| formula | space group | theory | result | experimental value |
|---|---|---|---|---|
| Ba₃MgTe₄ | No. 11 | DFT (r2SCAN) | formation energy -1.83 eV/atom | - |
| SnV2O6 | P321 | DFT (r2SCAN) | shear modulus 94 GPa; Young's modulus 246 GPa | - |
| HfLa₃LiO₉Ti (021̄) surface | No. 2 | DFT (r2SCAN) | ionization energy 6.12 eV | - |
| GaSe | Pnnm | vdW-DF-cx | density 5.51 g/cm³; energy above competing phases 80 meV/atom | GaSe (hexagonal, P63/mmc): density 5.03 g/cm³ |